We ran hybrid DFT (HSE06) on the S_Cd defect in wurtz-stannite Ag2CdSiS4 (remark: further charges may be stable) and found that its trap level Et − Ev (2-/0) is 1.34 eV and its trap depth Ec − Et (2-/0) is 0.86 eV.

We ran RPA+ on HSE06's orbitals on Ru diffusing interstitially in ZrO2 (monoclinic, q = +1, unpaired electrons: 1) (remark: this method missed its lab check) and found that its hopping barrier within the (1 0 0) plane is 3.11 eV.

When the (102) surface of CuTaS3 (Pnma) (ending in Cu over S, S, S, Ta, Ta, S and Cu) is calculated with DFT (r2SCAN), the γ_surf is 0.29 J/m².

We ran r2SCAN with HSE06 band edges on the Ge_Be defect in BeCdGe2P4 (I-4, No. 82) (remark: further charges may be stable) and found that its 300 K emission peak width (FWHM) for capture of a VBM hole by the +1 charge state is 0.30 eV.

We ran r2SCAN+U on a random alloy of NiMo0.375W0.625O4 (P2/c, No. 13) and found that its average magnitude of the local Ni spin moment (atomic spheres) is 1.70 μB.

When ordered CdTe0.75Se0.25 (Pmm2, No. 25) is calculated with r2SCAN+rVV10, the E_f is -0.56 eV/atom.

We ran DFT (r2SCAN) on a (001)-oriented Hf4AlSi4 surface (C2/m, No. 12) (terminated by Al over HfSi) and found that its work function Φ is 4.45 eV.

We ran DFT (r2SCAN) on a (10-11)-oriented RbScO2 surface (R-3m, No. 166) (terminated by half a layer of Rb over O) and found that its γ_surf is 0.56 J/m².

When a (010)-oriented Rb4Fe2O5 surface (C2/c, No. 15) (terminated by Rb over Rb and 2 O) is calculated with r2SCAN+U, the γ_surf is 0.52 J/m².

When a (100)-oriented Cu2HgSnSe2S2 surface (C2, No. 5) (terminated by half a layer of Cu over SeS) is calculated with DFT (r2SCAN), the γ_surf is 0.30 J/m².

When the Zr_Ba defect in cubic BaZrO3 (at the allowed chemical potentials that minimize its formation energy) is calculated with r2SCAN with HSE06 band edges (remark: further charges may be stable), the midgap formation energy is -0.70 eV.

When the neutral V_Ca defect in CaIr2O6 (P-31m, No. 162) (Ca-rich regime) is calculated with DFT (r2SCAN), the energy of formation is 8.70 eV.

We ran hybrid DFT (HSE06) on As on Ti's site in TiAs2O7 (C2/c) and found that its trap level Et − Ev (-/+) is 3.31 eV and its trap depth Ec − Et (-/+) is 1.27 eV.

We ran r2SCAN with HSE06 band edges on the Ca_La defect in Ca2LaNbO6 (Pc, No. 7) and found that its trap level Et − Ev (-/0) is 1.02 eV and its trap depth Ec − Et (-/0) is 4.08 eV.

When interstitial H in Ba2P2TeO9 (P-1) is calculated with DD-RSH-CAM, the trap level Et − Ev (-/+) is 4.82 eV and the trap depth Ec − Et (-/+) is 2.27 eV.

We ran hybrid DFT (HSE06) on a random alloy of Bi0.65Lu0.35VO4 (I41/a, No. 88) and found that its theoretical band gap is 3.45 eV.